First-principles data

MACE-MPA-0 (machine-learned potential) run on Ga₆Al₂N₇P (space group P3m1, No. 156) finished: bulk elastic modulus = 140 GPa
DFT-r2SCAN run on V₃MnRe₂Co₃Pt₃ (space group P1̄, No. 2) (remark: doubtful) finished: bulk elastic modulus = 209 GPa
DFT-r2SCAN run on GaSi2P (space group I-42d) finished: bulk elastic modulus = 86 GPa
SevenNet-0 (machine-learned potential) run on Hf₂CrSi₂ (space group P4/mbm, No. 127) (remark: doubtful: the cell is unstable against strain in DFT) finished: bulk elastic modulus = 157 GPa
Stillinger-Weber (force field) run on ZnHg3Te4 (space group Pmn21) finished: bulk elastic modulus = 45 GPa
DFT-r2SCAN run on NbIr₂Cu (space group I4/mmm, No. 139) finished: bulk elastic modulus = 274 GPa
DFT-PBEsol run on ScZnIn (space group P63mc) finished: bulk elastic modulus = 80 GPa
DFT-r2SCAN run on Ba2IrBiO6 (space group P-1) (remark: doubtful) finished: bulk elastic modulus = 138 GPa
DFT-PBEsol run on Mg4Rh5Zn (space group P4/mmm) finished: bulk elastic modulus = 137 GPa
DFT-PBEsol run on LaPtRhGe₂ (space group P4/nmm, No. 129) finished: bulk elastic modulus = 144 GPa
DFT-HSE06 run on MnFeZnAl (space group Pmmm, No. 47) finished: bulk elastic modulus = 97 GPa
DFT-PBEsol run on Sr₂MgSb₂ (space group Cmc2₁, No. 36) finished: bulk elastic modulus = 33 GPa